Simulation summary

formula  space group  functional  θD from elastic constants [K]
InGa3PSb3  P3m1  PBEsol  247.7
Ba4Pt  P2/m  PBEsol  99.45
HfRhSi2  Pmn21  PBEsol  338.5
K2TiF4Cl2  C2/m  PBE0  229.5
SnSbAsO6  P312  HISS  426.7
Be2ZnCdS4  Pm  optPBE-vdW  400.7
Ca4AsSbO  I4mm  PBEsol  362.5
TiRhAu  C2/c  HSE06  259.3